NiAl (Pm-3m), step along [1-10] on the (110) surface, unreconstructed, one layer high
functional: r2SCAN+rVV10 on rescaled PBEsol geometries
remark: this method missed its lab check
step energy per unit length normalized to that of the step along [001]: 1.17
formation energy per unit step length extrapolated to the non-interacting step limit from terrace widths between 5.7 and 14.3 Å: 118.6 meV/Å

Mo (No. 229), step edge parallel to [01-1] (vicinal tilt toward (111)) between (211) terraces, single-layer height, without reconstruction
functional: r2SCAN+rVV10 on rescaled PBEsol geometries
remark: this method missed its lab check; not converged with the slab's thickness or the k-mesh; depends on the convention for the terraces' area, here their perpendicular projection; not resolved from 1
step energy per unit length normalized to that of the step along [-111]: 1.03

Rh (No. 225), loosely packed step along the [11-2] direction on the (111) facet, single-layer height, without reconstruction
functional: LDA on rescaled PBEsol geometries
remark: the same calculation in r2SCAN+rVV10 missed its lab check
step energy per unit length relative to that of the close-packed B step (triangular microfacet), as a ratio: 1.20
formation energy per unit step length extrapolated to the non-interacting step limit from terrace widths between 5.3 and 13.3 Å: 246.1 meV/Å

Cu (No. 225), close-packed A-step edge (square microfacet) on the (111) face, single-layer height, without reconstruction
functional: PBEsol
remark: the same calculation in r2SCAN+rVV10 missed its lab check; not resolved from 1
step energy per unit length relative to that of the close-packed B step (triangular microfacet), as a ratio: 1.05